Calculated properties

r2SCAN + spin-orbit coupling gives Fr2AuOH (space group P21/m) a valence spin splitting of 0.00 meV, a valence spin splitting coefficient α of 0.00 eV Å, a conduction spin splitting of 0.00 meV and a conduction spin splitting coefficient α of 0.00 eV Å.
r2SCAN + spin-orbit coupling gives KPaTeO6 (space group P-31c) a valence spin splitting of 0.00 meV, a valence spin splitting coefficient α of 0.00 eV Å, a conduction spin splitting of 0.00 meV and a conduction spin splitting coefficient α of 0.00 eV Å.
r2SCAN + spin-orbit coupling predicts that Sr3P2S8 (space group P-3m1) has a valence spin splitting of 0.00 meV, a valence spin splitting coefficient α of 0.00 eV Å, a conduction spin splitting of 0.00 meV and a conduction spin splitting coefficient α of 0.00 eV Å.
r2SCAN + spin-orbit coupling predicts that Cu2Ga2Se7Cl8 (space group C2/c) has a valence spin splitting of 0.00 meV, a valence spin splitting coefficient α of 0.00 eV Å, a conduction spin splitting of 0.00 meV and a conduction spin splitting coefficient α of 0.00 eV Å.
r2SCAN + spin-orbit coupling gives RbPaH2Cl8 (space group P-1) a valence spin splitting of 0.00 meV, a valence spin splitting coefficient α of 0.00 eV Å, a conduction spin splitting of 0.00 meV and a conduction spin splitting coefficient α of 0.00 eV Å.
r2SCAN + spin-orbit coupling gives ZnTaNbO6 (space group P21212) a valence spin splitting of 11 meV and a conduction spin splitting of 41 meV.
r2SCAN + spin-orbit coupling predicts that Ag3VSe3S (space group R3m) has a valence spin splitting of 4 meV, a valence spin splitting coefficient α of 0.16 eV Å and a conduction spin splitting of 0.00 meV.
r2SCAN + spin-orbit coupling predicts that CsRbBeI4 (space group P21/m) has a valence spin splitting of 0.00 meV, a valence spin splitting coefficient α of 0.00 eV Å, a conduction spin splitting of 0.00 meV and a conduction spin splitting coefficient α of 0.00 eV Å.